According to harmonic transition-state theory on r2SCAN+rVV10//rev-vdW-DF2, H₂(ads) → 2 H(ads) on Cp-covered Rh(211) (2.2 Cp nm⁻²) (periodic surface cell of 1.78 square nanometres) (remark: the same calculation in rev-vdW-DF2 missed its lab check on clean surfaces' barriers; the layer rearranges into a higher form than its reference, and a lower one may exist; the slab's lower magnetic state isn't used) has a base-10 logarithm of the per-site reverse rate constant in s⁻¹ at 300 °C and unit coverages of 5.6 and a log10 of the reactive sticking probability at 300 °C, assuming no blocking by the layer of -0.1.
At the DFT (PBEsol) level, a triangle-shaped copper nanoisland containing 15 atoms on the (111) terrace of Cu (space group Fm3̄m, no. 225) (non-reconstructed, single atomic layer continuing the substrate stacking, 6×6 surface unit cell, B-step terminated (triangular microfacets)) shows a relaxation energy (unrelaxed minus relaxed) of 0.35 eV, an average bond length in the island of 2.473 Å and an average vertical distance above the clean terrace plane of 1.96 Å.
According to DD-PBE0 on HSE06 geometries, the aluminum-fluorine pair (Al_{Ti}–F_{O}) in anatase TiO₂ (charge +1, spin 1/2, about C1 symmetry, nucleus: Ti with 6 O at 1.88 to 2.28 Å, 2.28 Å from the atom with the most spin) (remark: a lower, rearranged state exists) has a ⁴⁷Ti Fermi contact term a_iso of 1.66 MHz, a dipolar hyperfine constant T for ⁴⁷Ti (A∥ = a_iso + 2T) of -0.05 MHz, an e²qQ/h of ⁴⁷Ti of 27.5 MHz and a Voronoi spin population of the atom of -0.011 electrons.
According to HSE06 + transition-state theory with r2SCAN prefactors, interstitial H in amorphous In-Sn-Zn oxide (In:Sn:Zn = 4:1:1) (150-atom sample no. 5) (remark: a learned potential made the glass; the activation energy is too high, to judge by measurements on In-Ga-Zn oxides) has a log10 of the defect diffusion coefficient in cm²/s for charge state +1 at 100 °C of -17.8, a log10 of the defect diffusion coefficient in cm²/s for charge state +1 at 200 °C of -14.3, a log10 of the defect diffusion coefficient in cm²/s for charge state +1 at 300 °C of -12.0 and a log10 of the defect diffusion coefficient in cm²/s for charge state +1 at 400 °C of -10.5.